When a random alloy of Ca0.5Sr0.5MoO4 (I41/a) is calculated with HSE06, the energy gap Eg from the VBM to the CB valley at k ≈ (0.35, 0.54, 0) is 5.39 eV.

We ran HSE06 on a random solid solution of Mg0.5Zn0.5TiO3 (R-3) and found that its energy gap Eg from the VBM to the CB valley at k ≈ (0.13, 0.11, 0.35) is 5.16 eV.

When a random solid solution of Zn0.143Mg0.857V2O6 (C2/m) is calculated with HSE06, the energy gap to the conduction band edge at the zone-boundary point k = (0.5, 0.5, 0) is 4.14 eV, the energy gap Eg from the VBM to the CB valley at k ≈ (0.47, 0.36, 0.34) is 4.15 eV, the energy gap to the conduction band edge at the zone-boundary point k = (0, 0, 0.5) is 4.25 eV and the energy gap Eg from the VBM to the CB valley at k ≈ (0.83, 0, −0.24) is 4.44 eV.

When a random alloy of Sr0.25Ba0.75WO4 (I41/a) is calculated with HSE06, the energy gap Eg from the VBM to the CB valley at k ≈ (0.36, 0.54, 0) is 6.37 eV and the energy gap Eg from the VBM to the CB valley at k ≈ (0.3, 0.06, 1) is 6.53 eV.